PBEsol-1/2 on Ag 4d and O 2p gives alpha-AgGaO2 (R-3m) (shells: Ag 4d O 2p) an excess of the least direct gap over the band gap in PBEsol-1/2 on Ag 4d and O 2p of 1.18 eV.